Compound & Space group & Case & Method & Remark & Result & measured \\
\hline
hexagonal diamond Si & #194 & Ga$_{Si}$ & r2SCAN with HSE06 band edges & - & (0/-) charge transition level above the VBM 0.04 eV; (0/-) charge transition level below the CBM 0.93 eV & Si (Fd-3m): defect level above the valence band 0.074 eV (for Ga, acceptor, shallow), defect level above the valence band 0.0723 eV (for Ga, acceptor, optical ionisation energy) \\
MgGa2GeN4 & I-42m & Al on Ge's site & r2SCAN with HSE06 band edges & further charges may be stable & (0/-) charge transition level above the VBM 0.77 eV; (0/-) charge transition level below the CBM 2.66 eV & - \\
V$_2$O$_5$ & #12 & S$_{O}$, site 4i at 0.15 0 0.48 & r2SCAN+rVV10 with HSE06 band edges & further charges may be stable & (4+/2+) charge transition level above the VBM 2.28 eV; (4+/2+) charge transition level below the CBM 0.86 eV; (2+/0) charge transition level above the VBM 2.38 eV; (2+/0) charge transition level below the CBM 0.76 eV & - \\
LiNbO3-type MgTiO$_3$ & #161 & V$_{Ti}$ & DFT-HSE06 & further charges may be stable & (0/4-) charge transition level above the VBM 2.24 eV; (0/4-) charge transition level below the CBM 2.87 eV & - \\
LiCaYBr$_6$ & #163 & Tm$_{Ca}$ & r2SCAN+rVV10 with HSE06 band edges & further charges may be stable; 4f levels left out & (+/0) charge transition level above the VBM 4.38 eV; (+/0) charge transition level below the CBM 0.83 eV & - \\
Ba$_2$ZnN$_2$ & #139 & N$_{i}$ & r2SCAN with HSE06 band edges & - & (+/0) charge transition level above the VBM 0.48 eV; (+/0) charge transition level below the CBM 0.80 eV; (0/-) charge transition level above the VBM 0.78 eV; (0/-) charge transition level below the CBM 0.50 eV & - \\
Cu2P7 & C2/m & N on P's site, site 8j at 0.12 0.34 0.17 & r2SCAN with HSE06 band edges & - & (0/-) charge transition level above the VBM 1.19 eV; (0/-) charge transition level below the CBM 0.10 eV & - \\
CaMg$_2$N$_2$ & #164 & O$_{N}$ & r2SCAN with HSE06 band edges & - & (+/0) charge transition level above the VBM 3.24 eV; (+/0) charge transition level below the CBM 0.02 eV & - \\
HgBeSe$_2$ & #33 & Ni$_{Hg}$ & DFT-HSE06 & - & (0/-) charge transition level above the VBM 1.51 eV; (0/-) charge transition level below the CBM 0.40 eV & - \\
Zn$_4$P$_6$ON$_{12}$ & #217 & C$_{O}$ & r2SCAN with HSE06 band edges & - & (+/0) charge transition level above the VBM 0.73 eV; (+/0) charge transition level below the CBM 3.90 eV; (-/2-) charge transition level above the VBM 2.86 eV; (-/2-) charge transition level below the CBM 1.78 eV & - \\
LiCa$_7$Ge$_3$H$_3$ & #62 & Na$_{Ca}$, site 8d at 0.09 0.11 0.94 & r2SCAN with HSE06 band edges & - & (0/-) charge transition level above the VBM 0.15 eV; (0/-) charge transition level below the CBM 1.09 eV & - \\
BaZrO$_3$ & #140 & Zr$_{Ba}$ & DD-RSH-CAM & further charges may be stable & (2+/+) charge transition level above the VBM 4.66 eV; (2+/+) charge transition level below the CBM 1.17 eV; (+/0) charge transition level above the VBM 5.29 eV; (+/0) charge transition level below the CBM 0.54 eV & - \\